When the reaction RhCp(CO)2* → Rh(CO)2* + (Cp)* on Rh(211) precovered with 1.7 (Cp) per nm² (1.78 nm² cell) is calculated with harmonic transition-state theory on optB88-vdW//rev-vdW-DF2 (remark: the same calculation in rev-vdW-DF2 missed its lab check on clean surfaces' barriers; the layer rearranges into a higher form than its reference, and a lower one may exist; an adsorbate's ring lies on the surface, and has nearly left its metal; the search may have missed a lower arrangement of the layer; may be too fast, as any rise to the separated fragments isn't counted), the log10 of the forward rate constant in s⁻¹ (200 °C) is 8.9, the log10 of the forward rate constant in s⁻¹ (300 °C) is 9.8 and the log10 of the forward rate constant in s⁻¹ (400 °C) is 10.4.